Simulation summary

crystal & symmetry & system & method & remark & result \\
\hline
Sn$_2$Ge$_3$Se$_5$ & #71 & +1.5% biaxial strain in the (001) plane & PET-MAD-S 1.6 (machine-learned potential) & - & volume 24.9 Å^3/atom \\
Mg$_2$Sc$_2$S$_3$Te$_2$ & #164 & - & HSE12 & - & calculated minimum direct band gap 3.005 eV \\
Mg2NbSb3 & Cmcm & - & DFT-PBEsol & - & E$_{form}$ -0.11 eV/atom \\
TiSi2O6 & C2 & - & MACE-MPA-0 (machine-learned potential) & - & volume 15.2 Å^3/atom \\
sodium hexafluoroplatinate & #164 & - & SCAN & - & calculated energy gap 2.95 eV \\
LiCa$_2$AgP$_2$ & #187 & - & DFT-PBEsol & - & calculated energy gap 0.48 eV \\
Cr7Sn & Pm-3 & - & TM & - & reflectance at 589 nm 63.14 %; refractive index at 589 nm 3.542; k at 589 nm 4.220; refractive index at 193 nm 1.137; k at 193 nm 2.188 \\
Pt$_3$S$_5$Se & #146 & - & mBEEF & - & calculated minimum direct band gap 1.156 eV \\
Cu$_4$ZrSnTe$_6$ & #8 & - & DFT (LDA) & doubtful: it includes the strain energy of another functional's geometry & E$_{form}$ -0.13 eV/atom \\
CuGa$_2$S$_4$ & #164 & on the lattice of CrGa2S4 & r2SCAN+rVV10 & - & bulk modulus 36 GPa \\
CaGeO3 wollastonite & P-1 & +2.4% biaxial strain in the (001) plane, other dimensions held & DFT (LDA) & - & calculated minimum direct band gap 3.374 eV \\
La$_2$AgAuGa$_4$ & #38 & - & DFT-PBEsol & - & bulk modulus 85 GPa \\